First-principles data

| Compound | Space group | System | Theory | Remark | A_iso(⁶⁹Ga) [MHz] | Ga-69 dipolar hyperfine constant A_dip (A∥ = A_iso + 2A_dip) [MHz] |
|---|---|---|---|---|---|---|
| GaN | - | Cd-for-Ga substitution complexed with a Sn-for-Ga substitution, charge +1, spin 1/2, about Cs symmetry, nucleus: Ga with 4 N at 1.93 to 1.95 Å, 1.95 Å from the atom with the most spin | DD-PBE0 on HSE06 geometries | the isotropic part lacks core polarization | -82.9 | 1.70 |
| beta-Ga2O3 | C2/m | Br on O's site, charge +2, spin 1/2, on the O site with 3 Ga at a mean 1.91 Å, about C1 symmetry, nucleus: Ga with 4 O at 1.80 to 1.93 Å, 1.93 Å from the atom with the most spin | hybrid DFT (HSE06) | this charge is never the stable one; the isotropic part lacks core polarization | -50.4 | -1.56 |
| GaAs | - | Cr-for-Ga substitution, charge 0, spin 3/2, about C3v symmetry, nucleus: Ga with 4 As at 2.44 to 2.46 Å, 3.97 Å from the atom with the most spin, mean of 3 alike | r2SCAN on HSE06 geometries | the isotropic part lacks core polarization; in a test radical the isotropic part was over 25% off the all-electron value | 18.2 | -0.23 |